crystal  symmetry  case  experiment  theory  remark  result
Ta2Nb2AsBi3  C2  -  -  PBE  -  density of states within about 0.2 eV of the Fermi energy 0.268 states/eV per atom
NbW  Cmme  -  -  r²SCAN  -  density of states within about 0.2 eV of the Fermi energy 0.641 states/eV per atom
Al2CuNi  Imm2  under uniaxial strain of +1% in the [001] direction  -  PBE  -  density of states within about 0.2 eV of the Fermi energy 0.382 states/eV per atom; average Fermi velocity 6.634 10⁵ m/s
Pb2Si  Imm2  -0.75% uniaxial strain along [100]  -  PBE  -  density of states within about 0.2 eV of the Fermi energy 0.212 states/eV per atom; strain energy per atom 0.079 meV/atom; uniaxial tensile stress (negative in compression) -0.158 GPa
AgCo  P3m1  -  -  vdW-DF-cx  -  density of states within about 0.2 eV of the Fermi energy 0.595 states/eV per atom; average Fermi velocity 4.615 10⁵ m/s; degree of spin polarisation around E_F -48.19 %; max. atomic spin moment m_s 1.654 μ_B
S2Se2SnTa  P3m1  -  -  LDA  -  density of states within about 0.2 eV of the Fermi energy 0.493 states/eV per atom
MnFeCoNi  P4mm  on the lattice of MnFePdNi  -  r²SCAN  -  density of states within about 0.2 eV of the Fermi energy 1.106 states/eV per atom; average Fermi velocity 1.969 10⁵ m/s; degree of spin polarisation around E_F -30.69 %; max. atomic spin moment m_s 3.878 μ_B
V3C2F  P-4m2  -  -  PBEsol  -  density of states within about 0.2 eV of the Fermi energy 0.929 states/eV per atom; degree of spin polarisation around E_F 14.81 %; max. atomic spin moment m_s 0.513 μ_B
As4GeRb2Zn3  C222  -  -  RPBE  doubtful  density of states within about 0.2 eV of the Fermi energy 0.102 states/eV per atom
CHf2N3Nb2  Pm  (001) plane strained biaxially by +0.75%  -  r²SCAN  -  density of states within about 0.2 eV of the Fermi energy 0.255 states/eV per atom; strain energy per atom 2.085 meV/atom; avg. in-plane stress (+ = tension) 4.079 GPa
Al2W3  C2/m  -  -  PBEsol  -  density of states within about 0.2 eV of the Fermi energy 0.397 states/eV per atom
Sn3Se4Te2  P-3m1  +2% biaxial strain in the (0001) plane  -  PBEsol+D3(BJ)  doubtful: the k-mesh, or the interpolation on it, may be too coarse  density of states within about 0.2 eV of the Fermi energy 0.326 states/eV per atom
CoFe7  Cmmm  -  -  SCAN  -  density of states within about 0.2 eV of the Fermi energy 0.651 states/eV per atom; degree of spin polarisation around E_F -55.64 %; max. atomic spin moment m_s 2.679 μ_B
Cd3CuO4  C2/m  -  -  PBE+D3  -  density of states within about 0.2 eV of the Fermi energy 0.043 states/eV per atom; degree of spin polarisation around E_F -79.01 %; max. atomic spin moment m_s 0.739 μ_B
Au3CdSn  P3m1  -  -  PBEsol  -  density of states within about 0.2 eV of the Fermi energy 0.287 states/eV per atom
Ni2SSe  P-6m2  -  -  PBE+SOC  -  density of states within about 0.2 eV of the Fermi energy 0.625 states/eV per atom; average Fermi velocity 3.758 10⁵ m/s
germanium diselenide  P-3m1  -  GeSe2 (amorphous): shear modulus 11 GPa, Young's modulus 27.5 GPa  rVV10  -  density of states within about 0.2 eV of the Fermi energy 0.365 states/eV per atom; G_VRH 12.34 GPa; Young's modulus (Voigt–Reuss–Hill average) 33.21 GPa; C11 93.12 GPa; C12 36.91 GPa; C13 31.26 GPa
HgMoNSb  P3m1  -  -  PBEsol  -  density of states within about 0.2 eV of the Fermi energy 0.496 states/eV per atom; average Fermi velocity 4.566 10⁵ m/s
CInZr2 MAX phase  -  -  -  PBEsol  -  density of states within about 0.2 eV of the Fermi energy 0.284 states/eV per atom
Pt2Si  P63/mmc  -  -  r²SCAN  -  density of states within about 0.2 eV of the Fermi energy 0.377 states/eV per atom
Se3TeTi2  P3m1  keeping the Mo2Se3Te lattice  -  rev-vdW-DF2  -  density of states within about 0.2 eV of the Fermi energy 0.621 states/eV per atom
Ge3Ni2Pd2Si  Pm  (001) plane strained biaxially by -1%  -  PBEsol  -  density of states within about 0.2 eV of the Fermi energy 0.298 states/eV per atom; strain energy per atom 2.045 meV/atom; avg. in-plane stress (+ = tension) -2.220 GPa
BaCaO6Ru2  I-42m  -  -  optB88-vdW  -  density of states within about 0.2 eV of the Fermi energy 0.515 states/eV per atom; degree of spin polarisation around E_F -28.92 %; max. atomic spin moment m_s 1.202 μ_B
CIn2O  P3m1  -  -  LDA  -  density of states within about 0.2 eV of the Fermi energy 0.200 states/eV per atom; average Fermi velocity 4.059 10⁵ m/s
iridium monosilicide  Pm-3m  -  -  PBE  -  density of states within about 0.2 eV of the Fermi energy 1.188 states/eV per atom
Mo2Nb2S5Se3  -  two-dimensional crystal, under an in-plane biaxial strain of +1%  -  GFN1-xTB (tight binding)  -  density of states within about 0.2 eV of the Fermi energy 0.869 states/eV per atom; strain energy per atom 1.973 meV/atom; average in-plane stress σ_2D (+ tensile, − compressive) 0.778 N/m
CdO6W2Zn  R3  under 10 GPa  -  SCAN  -  density of states within about 0.2 eV of the Fermi energy 0.432 states/eV per atom
HfCoIr2Si4  Pm  -  -  PBE  -  density of states within about 0.2 eV of the Fermi energy 0.362 states/eV per atom
ZrTiN2  P-6m2  -0.75% biaxial strain in the (0001) plane  -  PBEsol  -  density of states within about 0.2 eV of the Fermi energy 0.282 states/eV per atom; strain energy per atom 2.486 meV/atom; avg. in-plane stress (+ = tension) -4.614 GPa
MoNbW  I4mm  -  -  PBEsol  -  density of states within about 0.2 eV of the Fermi energy 0.419 states/eV per atom; average Fermi velocity 8.221 10⁵ m/s; orientationally averaged unscreened plasma frequency 7.241 eV; Drude plasma frequency for light polarized in the basal plane 7.476 eV; free-carrier plasma energy in the c direction 6.745 eV; direction-averaged ρλ 8.724 10⁻¹⁶ Ω m²
Rh2Sr  Fd-3m  -  -  r²SCAN  -  density of states within about 0.2 eV of the Fermi energy 1.054 states/eV per atom
CHfN2Nb2  Imm2  under uniaxial strain of +2.4% in the [010] direction  -  PBEsol  -  density of states within about 0.2 eV of the Fermi energy 0.335 states/eV per atom; strain energy per atom 11.36 meV/atom; uniaxial tensile stress (negative in compression) 13.64 GPa